1. rhombohedral LaBi$_8$Fe$_7$(BO$_3$)$_{16}$ (R$\bar{3}$): r2SCAN+U incompressibility 144 GPa
2. TaAlSi38C40 (Pmm2): r2SCAN+rVV10 incompressibility 226 GPa
3. trigonal SrHgSn$_2$P$_2$ (P$\bar{3}$m1): r2SCAN+rVV10 incompressibility 38 GPa
4. MnPd3Cd2 (P2/m): r²SCAN incompressibility 131 GPa
5. CaSiF6 (P-31c): r²SCAN incompressibility 21 GPa
6. monoclinic Ni$_8$OSe$_{15}$ (Cm): r²SCAN incompressibility 76 GPa
7. orthorhombic Hf$_5$Zr$_3$N$_2$ (Ibam): r²SCAN incompressibility 133 GPa
8. tetragonal Ti$_3$Re$_2$AuHg (P4/mmm): r²SCAN incompressibility 173 GPa
9. triclinic Ca$_5$Lu$_5$Co$_2$Ni$_{14}$GaSi$_3$ (P$\bar{1}$): r²SCAN incompressibility 112 GPa
10. Al4BiSb3 (P-43m): r2SCAN+rVV10 incompressibility 55 GPa
11. orthorhombic In$_2$AlO$_4$F (Pnma): r2SCAN+rVV10 incompressibility 171 GPa
12. TaPt6Cu2 (P-31m): r²SCAN incompressibility 233 GPa
13. RbScO2 (Pna21): r²SCAN incompressibility 49 GPa
14. Hf5Ge2Si3O20 (I-4): r²SCAN incompressibility 249 GPa
15. Cs3SnF5 (Ibam): r²SCAN incompressibility 13 GPa
16. hexagonal Zr$_2$Sn (P$\bar{6}$2m): r²SCAN incompressibility 112 GPa
17. cubic Y$_2$Ir$_6$B (Fm$\bar{3}$m): r²SCAN incompressibility 239 GPa
18. monoclinic Ag$_2$Au$_8$Al (C2/m): r²SCAN incompressibility 141 GPa
19. cubic CoGaSn (F$\bar{4}$3m): r²SCAN incompressibility 121 GPa
20. rhombohedral K$_5$Cr$_8$S$_{16}$ (R$\bar{3}$m): r²SCAN incompressibility 29 GPa
21. monoclinic Cu$_2$GaAlSe$_2$S$_2$ (C2): r2SCAN+rVV10 incompressibility 82 GPa
22. Ca2SeS (P63/mmc): r2SCAN+rVV10 incompressibility 58 GPa
23. orthorhombic SrCa$_3$Mn$_8$O$_{16}$ (Pmn2$_1$): r2SCAN+U incompressibility 136 GPa
24. orthorhombic Ca$_4$PtGe$_3$ (Imm2): r²SCAN incompressibility 53 GPa
25. Li8Ti12B32I (R-3m): r²SCAN incompressibility 91 GPa
26. CaAs2 (P21/m): r2SCAN+rVV10 incompressibility 53 GPa
27. trigonal Sc$_3$PtIn$_2$ (P$\bar{3}$m1): r²SCAN incompressibility 94 GPa
28. trigonal HgTe$_4$ (P3$_1$21): r2SCAN+rVV10 incompressibility 24 GPa
29. monoclinic NiRuTe$_4$ (P2$_1$/c): r2SCAN+rVV10 incompressibility 85 GPa
30. trigonal CuAu$_8$As (P$\bar{3}$1m): GGA-PBEsol incompressibility 129 GPa
31. cubic NiIrSi (F$\bar{4}$3m): r²SCAN incompressibility 233 GPa
32. RbAl3SnAs4 (P3m1): r2SCAN+rVV10 incompressibility 50 GPa